First-principles data

formula; space group; functional; remark; alloy formation enthalpy from the Fm-3m parent compounds HgAl2 and CuAl2 [meV/atom]
Al4HgCu; P4/mmm; HSE06; doubtful: the cell and its end members may not have kept one structure; -2.86